1. diffusion of the pair of substitutional Al and a vacancy on Co sites along the Σ11 (113)[1-10] symmetric tilt grain boundary in fluorite CoSi2: RPBE (remark: not checked against measurements; the defect's lowest form includes an antisite, and might come apart) segregation energy from the same defect in bulk CoSi2 (negative if bound) -1.76 eV